Simulation summary

glassy Co–Sc–B (75 at.% Co, 10 at.% Sc and 15 at.% B) by r2SCAN (remark: a learned potential made the glass; the density missed its lab check) → mean coordination by solid-angle shells 12.140, mean bond length by solid-angle shells 2.495 Å
glassy Fe–Zr–C (74 at.% Fe, 17 at.% Zr and 9 at.% C) by r2SCAN (remark: a learned potential made the glass) → mean coordination by solid-angle shells 11.860, mean bond length by solid-angle shells 2.654 Å
glassy Zr–Al–B (59 at.% Zr, 18 at.% Al and 23 at.% B) by r2SCAN (remark: a learned potential made the glass; the density missed its lab check) → mean coordination by solid-angle shells 11.597, mean bond length by solid-angle shells 2.929 Å
glassy Zr–Nb–Si–P (62 at.% Zr, 22 at.% Nb, 6 at.% Si and 10 at.% P) by r2SCAN (remark: a learned potential made the glass; the density missed its lab check) → mean coordination by solid-angle shells 12.080, mean bond length by solid-angle shells 3.084 Å